Simulation summary

* tetragonal VNiRh₆ [I4/mmm, no. 139]: r²SCAN (remark: metallic, and in good metals electrons carry most of the heat) bulk over shear modulus 1.92, longitudinal sound speed 6.33 km/s, transverse sound speed 3.51 km/s, mean sound speed 3.91 km/s, Debye temperature 492 K, minimum lattice thermal conductivity 1.3 W/(m K)
* orthorhombic TaVO₄ [Cmmm, no. 65]: r²SCAN+U sizes of spin moments (with spin-orbit coupling, V) 1.54 μB
* cubic CrMnRuSb [F-43m, no. 216]: r²SCAN + SOC spin magnetisation 0.31 T
* monoclinic Na₂LiMnF₆ [P2₁/c, no. 14]: r²SCAN+U other spins edge below the valence band top 2.43 eV, other spins edge above the conduction band bottom 2.05 eV